DFT results

CaMgFeGa₂ (P4/mmm, #123) by PBEsol+DMFT (remark: not the ground state) => largest lasting moment of a d shell in the paramagnet 0.342 μB, largest instantaneous moment of a d shell 1.717 μB, mass enhancement of the quasiparticles 1.323
SmIr₃B (Pm3̄m, #221) by PBEsol+SOC => magnetic moment 1.00 μB/atom
InB₃SbAs₃ (P1, #1) by DFT (r2SCAN) => shear modulus (Hill average) 67.05 GPa, Young's modulus (Hill average) 162.8 GPa, Poisson's ratio (Hill average) 0.214, Vickers hardness (empirical estimate) 10.12 GPa, longitudinal speed of sound in a polycrystal 5.707 km/s, transverse speed of sound in a polycrystal 3.442 km/s
Pb₂ZrTiO₆ (P4/mmm, #123) by MACE-MPA-0 (machine-learned potential) => volume 13.8 Å³/atom
ScTiHf₂Pd₁₂ (I4/mmm, #139) by SCAN => density of states within about 0.4 eV of the Fermi level 0.171 states/eV per atom
TiTa₄ (Fmmm, #69) by DFT (PBEsol) => volume 17.5 Å³/atom
Fe₇Co (Pmmm, #47) by hybrid DFT (HSE06) => magnetic moment 2.65 μB/atom
Ca2CrO4 (I4/mmm), +1.5% shear strain between [110] and [001] by SevenNet-l3i5 (machine-learned potential) => energy relative to the unstrained cell 0.518 meV/atom, shear stress 0.909 GPa
RbHg₂ScTe₄ (I222, #23), shear strain of +0.75% between the [010] and [100] directions by hybrid DFT (HSE06) => electron effective mass 0.52 m_e
PSb₂Te₄ (R3̄m, #166) by r²SCAN+rVV10 => lowest optical phonon at the zone centre (negative if imaginary) 33.65 cm⁻¹
Ba₂SrWS₆ (C2/m, #12) by SG4 (remark: doubtful) => hole mass (harmonic mean over directions) 0.386 m_e
TiVCSi (P3̄m1, #164) by HSE12s => lowest optical phonon at the zone centre (negative if imaginary) 137.2 cm⁻¹